When ZrBr2 (space group R-3) is calculated with rev-vdW-DF2 (remark: has imaginary modes; open d shells are described poorly without a U), the nearest Br–Zr separation is 2.668 angstrom and the minimum Zr-Zr distance is 3.175 angstrom.